Computed values

Ir(acac)3* ⟶ Ir(CH3C(O)CC(CH3)O)(acac)2* + H* over Ir(111) at a precoverage of 15.5 Zn nm⁻², 1.61 nm² cell, acac: acetylacetonate
functional: harmonic transition-state theory on RPBE//rev-vdW-DF2
remark: the barrier may be too high, as the path starts above the reactants' lowest state; may be too fast, as any rise to the separated fragments isn't counted
log10 of the reactive sticking probability at 300 °C: -49.0

HCOOH* dissociation to HCOO* + H* on C6H6/Mo(321) with 1.2 C6H6 species/nm², A = 1.67 nm²
functional: harmonic transition-state theory on rev-vdW-DF2
remark: this method missed its lab check on clean surfaces' barriers; any barrier to entering the layer is left out
log10 γ (reaction probability per gas-phase collision with the surface, no blocking by the layer, 300 °C): 0.0